Simulation summary

We ran PET-OMAD-S (machine-learned potential) on a neutral Hg(Zn) center in ordered Cd0.5Hg0.25Zn0.25S [No. 25] (32-atom supercell, referenced to the pure elements) and found that its E_form is 1.26 eV.

When a neutral Zn(In) center (site 1 of 2) in ZnIn2SnO6 [No. 146] (40-atom supercell, referenced to the pure elements) is calculated with PET-OMat-S (machine-learned potential), the E_form is 1.64 eV.

When a neutral Br interstitial in Cs2AuBr7 [I4/mmm] (30-atom cell, from the pure elements) is calculated with DFT-r2SCAN (remark: doubtful: the cell, or its vacuum, may be too small for this result), the E_form is 1.12 eV.

When a neutral Li interstitial in Mg4SnSiO8 [P3m1] (42-atom cell, from the pure elements) is calculated with r²SCAN+D3(BJ)-ATM, the E_form is -0.60 eV.

We ran DFT-HSE06 on a neutral Si vacancy (6-fold site) in Nb10Si7 [P-31m] (34-atom cell, Nb-rich) and found that its E_form is 0.00 eV.

We ran MACE-MPA-0 (machine-learned potential) on a neutral Sb-on-Al antisite (site 2 of 2) in GaAl3Sb4 [Pmm2] (32-atom cell, from the pure elements) and found that its E_form is 1.16 eV.

We ran DFT-r2SCAN on a neutral P vacancy in FePSe [P21/c] (48-atom cell, from the pure elements) and found that its E_form is -2.48 eV.

When a neutral Li interstitial in TiRuSi [Pnma] (24-atom cell, from the pure elements) is calculated with DFT-r2SCAN, the E_form is 2.34 eV.